compound  case  theory  remark  Bader charge on N in the ground state [e]  Q_Bader of N (final state, incl. core-hole charge) [e]  range of initial-state N 1s core-level shifts among like atoms (max − min) [eV]
β-Si3N4(0001) slab terminated by 6.0 NH2 and 6.0 NH per square nanometer of surface  surface N atom (bonded to 2 H and Si, and to Al of the adsorbate; donating an H bond to N; level with the adsorbate-free surface's top heavy atom; one of 2 alike) beside the adsorbed product of the step N-H* + AlMe3 → N-AlMe2* + CH4, θ = 0.67 nm⁻²  r2SCAN on r2SCAN+rVV10 geometries  the product may have lower forms  -1.66  -1.45  0.29